Crystal  Symmetry  Theory  Result
monoclinic Mn2MgGe4O12  C2  r2SCAN+U  electron mass (along a) 0.73 m_e; electron mass (along b) 0.93 m_e
monoclinic W2PrRbO8  C2/c  DFT-r2SCAN  electron mass (at 5° from [10−1]) 3.2 m_e; electron mass (at 20° from [101]) 3.6 m_e; electron mass (along b) 9.2 m_e
trigonal ordered Rb1.5Na0.5BO3  P-3m1  DFT-r2SCAN  electron mass (in the ab plane) 9.1 m_e
LuSc(BO3)2  R-3  DFT-r2SCAN  electron mass (in the ab plane) 2.0 m_e; electron mass (along c) 2.7 m_e
triclinic C42H30N2O2  P-1  r2SCAN+rVV10  electron mass (at 12° from b) 2.1 m_e; electron mass (at 13° from the normal to the bc plane) 5.6 m_e
FrAm(SO4)2  P-1  DFT-r2SCAN  electron mass (at 9° from the normal to the bc plane) 39 m_e; electron mass (at 9° from b) 42 m_e
tetragonal CeP2S6  P4_2/m  r2SCAN+rVV10  electron mass (along c) 21 m_e
C3H12BN  P21/c  r2SCAN+rVV10  electron mass (at 6° from [10−1]) 1.5 m_e; electron mass (along b) 1.8 m_e; electron mass (at 7° from [101]) 3.1 m_e